Computed values

compound  case  theory  remark  total magnetization per dopant atom [μ_B]  Sb magnetic moment [μ_B]  mag. moment on the atoms bonded to Sb [μ_B]
MgZnO2, Pmc2₁ phase, with 12.5% of Zn replaced by Sb (2.6 × 10^21 cm^-3)  ordered alloy, charge-neutral dopants repeated periodically, cell at the pristine-host r2SCAN lattice, dopant site symmetry m (Cs), spin-orbit omitted  HSE06 on r2SCAN geometries  not checked against measurements; the host is distorted throughout the cell; another form is close in energy, and other methods may prefer it  1  0.39  0.21